We ran RPBE on a single Cl adatom on Ta(110) (remark: the same calculation in r2SCAN+rVV10 missed its lab check on barriers) and found that its activation energy for adatom hopping along the easiest direction is 0.272 eV.